Calculated properties

compound  space group  system  theory  remark  principal ²⁹Si hyperfine value (smallest in size) [MHz]  principal ²⁹Si hyperfine value (middle in size) [MHz]  principal ²⁹Si hyperfine value (largest in size) [MHz]
diamond cubic Si  Fd-3m  Zn on Si's site next to Zn on Si's site, charge 0, spin 1, about D3d symmetry, nucleus: Si with 4 Si at 2.36 Å, 3.83 Å from the atom with the most spin, mean of 6 alike  hybrid DFT (HSE06)  the ground state is unsure; probably depends on the cell's size; the isotropic part lacks core polarization  -0.56  -0.70  -4.15